First-principles data

At the r2SCAN+rVV10 level, hexafluorobutadiene adsorbed on bare W(110) (coverage 0.88 per nm², intact) (remark: this method missed its lab check; at best metastable, as a reacted form is lower in r2SCAN+rVV10) shows an adsorption energy (negative if bound) of -3.18 eV.